First-principles data

Task: estimate the DFT-PBEsol result for a 2D sheet of cadmium chloride (CdCl$_2$).
Answer: cell parameter a 3.809 angstrom, mean nearest-neighbour distance 2.624 angstrom and vertical distance between the top and bottom atoms 2.863 angstrom

Q: What does RPBE give for YScV2Si4S4 in I4mm (+0.8% biaxial strain in the (001) plane)?
A: The calculated band gap is 0.00 eV.